Relaxed structures from a DFT study of Ge on Ga's site at the Ga core of the Lomer edge dislocation in GaAs (F-43m)

They can include metastable forms and reference structures, such as a clean host or a free molecule. Learned potentials proposed many of the starting structures, and made any amorphous part.

The defect in the dipole's cell (As280Ga279Ge, net moment 1 μB), relaxed in r2SCAN:
560
Lattice="19.9079 -20.1493 -2.0116 19.9108 20.1493 1.9971 0 0 16.0337" pbc="T T T"
Ga 19.949 -18.001 -0.008
As 22.045 -16.565 -0.01
As 18.08 -16.501 -0.007
Ga 24.436 -12.286 -0.01
Ga 20.448 -12.247 -0.007
Ga 16.55 -12.144 -0.006
Ga 12.633 -11.986 -0.005
As 26.512 -10.889 -0.011
As 18.535 -10.755 -0.006
As 22.46 -10.811 -0.008
As 10.615 -10.681 -0.003
As 14.639 -10.681 -0.004
Ga 8.604 -6.684 -0.017
Ga 12.626 -6.684 -0.018
Ga 16.515 -6.571 -0.005
Ga 20.378 -6.477 -0.008
Ga 24.388 -6.467 -0.01
Ga 28.479 -6.385 -0.011
Ga 32.572 -6.386 -0.012
As 10.615 -5.373 -0.001
As 6.714 -5.225 0.005
As 14.517 -5.226 0.003
As 18.362 -5.036 -0.006
As 22.324 -5.026 -0.009
As 26.364 -4.976 -0.009
As 34.686 -4.976 -0.013
As 30.525 -4.866 -0.011
Ga 9.399 -1.229 0.017
Ga 11.83 -1.229 0.017
Ga 5.546 -0.82 0.003
Ga 15.684 -0.819 -0.001
Ga 1.537 -0.74 0
Ga 19.695 -0.74 -0.007
Ga 23.732 -0.697 -0.008
Ga 37.319 -0.697 -0.015
Ga 27.806 -0.625 -0.011
Ga 33.244 -0.624 -0.012
As 19.552 -19.4 1.996
Ga 18.3 -15.09 1.998
Ga 22.26 -15.142 1.995
As 20.335 -13.667 1.997
As 24.349 -13.741 1.993
As 16.477 -13.519 1.999
Ga 18.537 -9.362 1.998
Ga 22.464 -9.365 1.996
Ga 26.505 -9.399 1.993
Ga 10.615 -9.337 1.998
Ga 14.627 -9.329 1.994
As 8.613 -8.01 1.997
As 12.617 -8.01 1.995
As 16.582 -7.934 2
As 20.475 -7.9 1.997
As 24.47 -7.928 1.995
As 28.509 -7.883 1.993
Ga 10.616 -4.005 2.015
Ga 6.832 -3.86 2.01
Ga 14.4 -3.86 2.007
Ga 18.171 -3.624 1.999
Ga 22.138 -3.595 1.996
Ga 26.23 -3.518 1.995
Ga 34.821 -3.518 1.991
Ga 30.526 -3.367 1.993
As 8.782 -2.51 2.006
As 12.45 -2.511 2.007
As 5.112 -2.212 2.005
As 16.119 -2.211 2.001
As 20.053 -2.144 1.997
As 24.063 -2.116 1.997
As 36.987 -2.116 1.99
As 28.223 -2.017 1.994
As 32.827 -2.017 1.992
Ga 8.191 1.91 2.004
Ga 13.041 1.91 2.001
Ga 4.055 2.1 2.004
Ga 17.177 2.101 1.998
Ga 21.191 2.147 1.997
Ga 25.117 2.209 1.995
Ga 35.935 2.21 1.991
Ga 28.791 2.675 1.995
Ga 32.26 2.675 1.991
As 10.616 3.106 1.999
As 6.245 3.464 1.999
As 14.986 3.463 1.996
As 19.095 3.584 1.998
As 23.061 3.647 1.996
As 26.768 3.93 1.995
As 34.283 3.931 1.991
As 30.526 4.273 1.993
Ga 8.602 7.719 2.001
Ga 12.631 7.719 2
Ga 16.705 7.862 1.999
Ga 20.693 7.902 1.997
Ga 24.591 8.004 1.997
Ga 28.508 8.163 1.994
As 10.617 9.241 2
As 14.63 9.26 2
As 18.681 9.338 1.998
As 22.606 9.395 1.997
As 26.502 9.467 1.997
Ga 24.628 13.579 1.996
Ga 16.754 13.682 1.999
Ga 20.763 13.673 1.997
As 18.818 15.123 1.998
As 22.78 15.113 1.997
Ga 19.948 -18 4.001
As 22.044 -16.564 3.999
As 18.079 -16.5 4.002
Ga 24.437 -12.288 3.998
Ga 20.448 -12.246 4.001
Ga 16.545 -12.139 4
Ga 12.631 -11.98 4.003
As 26.512 -10.89 3.998
As 18.534 -10.754 4.002
As 22.46 -10.812 4
As 10.615 -10.673 4.004
As 14.635 -10.673 4
Ga 8.627 -6.673 4.006
Ga 12.604 -6.673 4.005
Ga 16.507 -6.564 4.003
Ga 20.378 -6.476 4.001
Ga 24.389 -6.467 3.999
Ga 28.479 -6.385 3.998
Ga 32.572 -6.385 3.997
As 10.615 -5.367 4
As 6.722 -5.225 4.008
As 14.509 -5.225 4.006
As 18.362 -5.037 4.002
As 22.325 -5.027 4
As 26.364 -4.976 3.999
As 34.686 -4.976 3.995
As 30.525 -4.866 3.997
Ga 9.398 -1.23 4.011
Ga 11.833 -1.23 4.011
Ga 5.547 -0.818 4.009
Ga 15.683 -0.817 4.005
Ga 1.535 -0.739 4.009
Ga 19.696 -0.739 4.002
Ga 23.733 -0.697 4.001
Ga 37.318 -0.696 3.994
Ga 27.807 -0.624 3.998
Ga 33.243 -0.624 3.997
As 7.747 0.531 4.007
As 13.483 0.531 4.004
As 3.675 0.698 4.008
As 17.556 0.699 4.001
As 21.588 0.748 4.002
As 25.617 0.829 4
As 35.435 0.83 3.995
As 29.281 1.339 3.999
As 31.77 1.339 3.996
Ga 10.616 4.636 4.005
Ga 6.407 4.91 4.005
Ga 14.825 4.909 4.001
Ga 18.881 5.007 4.002
Ga 22.842 5.059 4.001
Ga 26.677 5.301 3.999
Ga 34.374 5.302 3.996
Ga 30.526 5.571 3.998
As 8.583 6.212 4.004
As 12.649 6.212 4.003
As 16.792 6.407 4.002
As 20.806 6.482 4.001
As 24.663 6.63 4.001
As 28.516 6.833 3.999
As 32.536 6.834 3.997
Ga 10.617 10.747 4.005
Ga 14.637 10.75 4.004
Ga 18.678 10.783 4.002
Ga 22.604 10.787 4.001
Ga 26.514 10.82 3.995
As 16.672 12.22 4.003
As 20.666 12.249 4.001
As 24.56 12.215 4.001
As 12.633 12.266 4.004
Ga 22.971 16.525 4.002
Ga 19.004 16.555 4.003
As 21.088 18.005 4.001
As 19.552 -19.401 6.004
Ga 18.297 -15.086 6.006
Ga 22.26 -15.141 6.004
As 20.334 -13.666 6.005
As 24.349 -13.741 6.004
As 16.475 -13.514 6.006
Ga 18.537 -9.36 6.006
Ga 22.464 -9.365 6.004
Ga 26.505 -9.399 6.002
Ga 10.615 -9.332 6.008
Ga 14.63 -9.332 6.007
As 8.606 -8.016 6.009
As 12.624 -8.016 6.008
As 16.581 -7.933 6.007
As 20.476 -7.9 6.005
As 24.47 -7.929 6.003
As 28.509 -7.883 6.001
Ga 10.615 -4.026 6.008
Ga 6.838 -3.859 6.01
Ga 14.394 -3.859 6.008
Ga 18.169 -3.623 6.005
Ga 22.138 -3.595 6.004
Ga 26.23 -3.518 6.003
Ga 34.821 -3.518 5.999
Ga 30.526 -3.367 6.001
As 8.789 -2.514 6.008
As 12.442 -2.516 6.008
As 5.114 -2.212 6.011
As 16.116 -2.212 6.006
As 20.053 -2.145 6.005
As 24.063 -2.117 6.005
As 36.987 -2.116 5.998
As 28.223 -2.018 6.002
As 32.827 -2.017 6.001
Ga 8.186 1.916 6.01
Ga 13.046 1.917 6.007
Ga 4.054 2.102 6.012
Ga 17.178 2.102 6.005
Ga 21.192 2.148 6.006
Ga 25.118 2.21 6.004
Ga 35.934 2.211 6
Ga 28.791 2.676 6.004
Ga 32.26 2.676 6
As 10.616 3.107 6.008
As 6.242 3.468 6.01
As 14.99 3.467 6.007
As 19.096 3.585 6.007
As 23.062 3.648 6.005
As 26.768 3.931 6.004
As 34.283 3.932 6
As 30.526 4.274 6.002
Ga 8.602 7.718 6.009
Ga 12.631 7.718 6.008
Ga 16.705 7.86 6.007
Ga 20.694 7.903 6.005
Ga 24.596 8.01 6.002
Ga 28.51 8.169 6.002
As 10.617 9.24 6.009
As 14.63 9.259 6.008
As 18.681 9.337 6.006
As 22.607 9.396 6.005
As 26.506 9.475 6
Ga 24.635 13.586 6.005
Ga 16.754 13.682 6.007
Ga 20.764 13.673 6.006
As 18.817 15.123 6.006
As 22.779 15.112 6.005
Ga 19.949 -18.001 8.008
As 22.045 -16.564 8.008
As 18.08 -16.5 8.009
Ga 24.436 -12.286 8.007
Ga 20.447 -12.246 8.009
Ga 16.545 -12.139 8.012
Ga 12.631 -11.98 8.013
As 26.511 -10.889 8.006
As 18.534 -10.754 8.01
As 22.459 -10.81 8.008
As 10.615 -10.673 8.013
As 14.635 -10.673 8.014
Ga 8.627 -6.673 8.012
Ga 12.603 -6.672 8.01
Ga 16.507 -6.564 8.01
Ga 20.378 -6.476 8.008
Ga 24.389 -6.467 8.007
Ga 28.479 -6.385 8.006
Ga 32.572 -6.386 8.005
As 10.615 -5.366 8.017
As 6.722 -5.225 8.011
As 14.509 -5.225 8.009
As 18.362 -5.037 8.009
As 22.325 -5.027 8.008
As 26.364 -4.976 8.008
As 34.686 -4.976 8.003
As 30.525 -4.866 8.005
Ga 9.399 -1.229 8.004
Ga 11.833 -1.231 8.005
Ga 5.547 -0.818 8.012
Ga 15.683 -0.817 8.008
Ga 1.535 -0.74 8.016
Ga 19.696 -0.74 8.009
Ga 23.733 -0.697 8.009
Ga 37.318 -0.697 8.002
Ga 27.807 -0.624 8.006
Ga 33.243 -0.624 8.005
As 7.747 0.531 8.012
As 13.483 0.531 8.01
As 3.675 0.698 8.016
As 17.556 0.698 8.009
As 21.588 0.748 8.01
As 25.617 0.829 8.008
As 35.435 0.83 8.004
As 29.281 1.339 8.007
As 31.77 1.339 8.004
Ga 10.616 4.636 8.012
Ga 6.407 4.909 8.015
Ga 14.826 4.909 8.012
Ga 18.882 5.008 8.011
Ga 22.844 5.062 8.009
Ga 26.678 5.304 8.008
Ga 34.373 5.304 8.004
Ga 30.526 5.574 8.006
As 8.583 6.212 8.014
As 12.649 6.212 8.013
As 16.792 6.407 8.013
As 20.807 6.482 8.009
As 24.666 6.635 8.008
As 28.516 6.837 8.007
As 32.535 6.838 8.005
Ga 10.617 10.747 8.013
Ga 14.637 10.75 8.012
Ga 18.678 10.783 8.01
Ga 22.605 10.789 8.009
Ga 26.511 10.817 8.007
As 16.671 12.22 8.011
As 20.665 12.249 8.009
As 24.56 12.216 8.008
As 12.632 12.266 8.012
Ga 22.973 16.526 8.009
Ga 19.004 16.555 8.011
As 21.088 18.004 8.009
As 19.553 -19.401 10.013
Ga 18.3 -15.089 10.014
Ga 22.26 -15.141 10.012
As 20.335 -13.667 10.013
As 24.348 -13.74 10.011
As 16.477 -13.518 10.014
Ga 18.537 -9.362 10.014
Ga 22.463 -9.365 10.013
Ga 26.505 -9.398 10.01
Ga 10.615 -9.336 10.019
Ga 14.627 -9.329 10.019
As 8.612 -8.01 10.022
As 12.617 -8.01 10.02
As 16.582 -7.934 10.013
As 20.475 -7.9 10.013
As 24.47 -7.928 10.012
As 28.509 -7.883 10.01
Ga 10.615 -4.005 10.002
Ga 6.832 -3.86 10.01
Ga 14.4 -3.861 10.008
Ga 18.171 -3.624 10.012
Ga 22.138 -3.595 10.012
Ga 26.229 -3.518 10.012
Ga 34.821 -3.518 10.008
Ga 30.526 -3.367 10.01
As 8.781 -2.509 10.009
As 12.45 -2.511 10.01
As 5.112 -2.212 10.017
As 16.119 -2.211 10.012
As 20.054 -2.145 10.013
As 24.063 -2.117 10.013
As 36.987 -2.116 10.006
As 28.223 -2.017 10.011
As 32.827 -2.017 10.009
Ga 8.19 1.91 10.016
Ga 13.041 1.91 10.014
Ga 4.055 2.101 10.02
Ga 17.177 2.101 10.013
Ga 21.192 2.148 10.013
Ga 25.118 2.21 10.012
Ga 35.934 2.211 10.007
Ga 28.791 2.676 10.011
Ga 32.26 2.676 10.008
As 10.616 3.106 10.018
As 6.245 3.464 10.021
As 14.986 3.463 10.018
As 19.095 3.584 10.015
As 23.061 3.648 10.012
As 26.768 3.931 10.011
As 34.283 3.932 10.008
As 30.526 4.274 10.009
Ga 8.602 7.719 10.017
Ga 12.631 7.719 10.016
Ga 16.706 7.863 10.016
Ga 20.694 7.903 10.013
Ga 24.595 8.01 10.014
Ga 28.51 8.169 10.011
As 10.617 9.241 10.017
As 14.63 9.26 10.017
As 18.682 9.338 10.014
As 22.607 9.396 10.012
As 26.506 9.475 10.014
Ga 24.635 13.586 10.011
Ga 16.754 13.682 10.015
Ga 20.764 13.673 10.014
As 18.817 15.123 10.015
As 22.779 15.112 10.012
Ga 19.949 -18.001 12.017
As 22.045 -16.564 12.016
As 18.08 -16.501 12.018
Ga 24.436 -12.286 12.015
Ga 20.449 -12.246 12.018
Ga 16.55 -12.144 12.018
Ga 12.633 -11.985 12.02
As 26.512 -10.889 12.014
As 18.535 -10.755 12.018
As 22.46 -10.81 12.017
As 10.615 -10.68 12.02
As 14.639 -10.681 12.018
Ga 8.605 -6.683 12.035
Ga 12.624 -6.683 12.034
Ga 16.514 -6.571 12.018
Ga 20.378 -6.476 12.017
Ga 24.388 -6.467 12.016
Ga 28.478 -6.385 12.014
Ga 32.572 -6.385 12.013
As 10.614 -5.371 12.019
As 6.713 -5.226 12.014
As 14.517 -5.226 12.012
As 18.361 -5.036 12.017
As 22.324 -5.026 12.016
As 26.364 -4.976 12.016
As 34.686 -4.976 12.012
As 30.525 -4.866 12.014
Ga 9.4 -1.23 11.998
Ga 11.831 -1.23 11.998
Ga 5.546 -0.82 12.018
Ga 15.685 -0.819 12.014
Ga 1.536 -0.74 12.024
Ga 19.695 -0.74 12.017
Ga 23.732 -0.697 12.017
Ga 37.319 -0.696 12.01
Ga 27.806 -0.624 12.015
Ga 33.244 -0.624 12.013
As 7.748 0.528 12.03
As 13.482 0.528 12.027
As 3.676 0.698 12.025
As 17.555 0.699 12.018
As 21.587 0.748 12.018
As 25.616 0.829 12.016
As 35.436 0.83 12.012
As 29.281 1.339 12.015
As 31.77 1.339 12.012
Ga 10.616 4.639 12.019
Ga 6.406 4.912 12.022
Ga 14.826 4.912 12.019
Ga 18.881 5.008 12.019
Ga 22.842 5.059 12.016
Ga 26.677 5.302 12.016
Ga 34.374 5.302 12.012
Ga 30.526 5.571 12.014
As 8.583 6.213 12.021
As 12.649 6.213 12.02
As 16.792 6.409 12.02
As 20.806 6.482 12.017
As 24.663 6.63 12.016
As 28.516 6.834 12.014
As 32.536 6.834 12.012
Ga 10.617 10.747 12.021
Ga 14.637 10.75 12.021
Ga 18.678 10.784 12.019
Ga 22.604 10.787 12.017
Ga 26.514 10.82 12.02
As 16.672 12.221 12.02
As 20.666 12.249 12.018
As 24.559 12.215 12.014
As 12.632 12.266 12.021
Ga 22.971 16.525 12.015
Ga 19.004 16.555 12.019
As 21.088 18.004 12.017
As 19.553 -19.401 14.021
Ga 18.3 -15.09 14.022
Ga 22.26 -15.141 14.02
As 20.335 -13.667 14.022
As 24.348 -13.74 14.019
As 16.477 -13.518 14.023
Ga 18.54 -9.364 14.022
Ga 22.465 -9.366 14.021
Ga 26.505 -9.399 14.019
Ga 10.615 -9.347 14.025
Ga 14.64 -9.344 14.024
As 8.602 -8.033 14.026
As 12.627 -8.032 14.024
As 16.584 -7.936 14.023
As 20.477 -7.9 14.022
As 24.471 -7.928 14.02
As 28.509 -7.883 14.018
Ge 10.616 -4.032 14.026
Ga 6.824 -3.89 14.026
Ga 14.407 -3.89 14.024
Ga 18.159 -3.627 14.022
Ga 22.132 -3.595 14.021
Ga 26.227 -3.518 14.02
Ga 34.823 -3.518 14.016
Ga 30.526 -3.367 14.018
As 8.788 -2.52 14.025
As 12.444 -2.52 14.025
As 5.133 -2.21 14.028
As 16.098 -2.209 14.023
As 20.042 -2.145 14.022
As 24.058 -2.117 14.022
As 36.992 -2.116 14.015
As 28.221 -2.018 14.019
As 32.829 -2.017 14.018
Ga 8.191 1.921 14.026
Ga 13.04 1.922 14.024
Ga 4.055 2.102 14.029
Ga 17.177 2.102 14.022
Ga 21.191 2.148 14.022
Ga 25.117 2.209 14.02
Ga 35.935 2.211 14.016
Ga 28.791 2.675 14.02
Ga 32.26 2.675 14.016
As 10.616 3.111 14.025
As 6.243 3.468 14.027
As 14.988 3.468 14.024
As 19.095 3.585 14.023
As 23.061 3.648 14.021
As 26.768 3.93 14.02
As 34.283 3.93 14.016
As 30.526 4.273 14.018
Ga 8.602 7.719 14.026
Ga 12.631 7.719 14.025
Ga 16.705 7.862 14.024
Ga 20.693 7.902 14.022
Ga 24.591 8.004 14.02
Ga 28.508 8.163 14.019
As 10.617 9.241 14.025
As 14.629 9.26 14.025
As 18.681 9.338 14.023
As 22.606 9.395 14.021
As 26.502 9.467 14.018
Ga 24.626 13.578 14.019
Ga 16.754 13.682 14.024
Ga 20.763 13.672 14.023
As 18.817 15.123 14.023
As 22.779 15.113 14.021
As 7.747 0.529 16.024
As 13.482 0.529 16.021
As 3.676 0.698 16.032
As 17.555 0.699 16.025
As 21.586 0.748 16.026
As 25.616 0.829 16.024
As 35.436 0.83 16.02
As 29.281 1.338 16.024
As 31.77 1.339 16.021
Ga 10.616 4.638 16.031
Ga 6.407 4.912 16.032
Ga 14.826 4.912 16.028
Ga 18.881 5.008 16.028
Ga 22.841 5.059 16.025
Ga 26.677 5.301 16.024
Ga 34.375 5.301 16.021
Ga 30.526 5.57 16.022
As 8.583 6.213 16.03
As 12.649 6.213 16.029
As 16.792 6.409 16.028
As 20.806 6.482 16.026
As 24.663 6.63 16.025
As 28.516 6.832 16.023
As 32.536 6.833 16.022
Ga 10.617 10.747 16.03
Ga 14.637 10.75 16.029
Ga 18.677 10.783 16.027
Ga 22.602 10.786 16.026
Ga 26.501 10.805 16.024
As 16.671 12.22 16.028
As 20.664 12.249 16.026
As 24.557 12.214 16.024
As 12.632 12.266 16.029
Ga 22.983 16.522 16.026
Ga 19.01 16.554 16.027
As 21.099 18.004 16.026
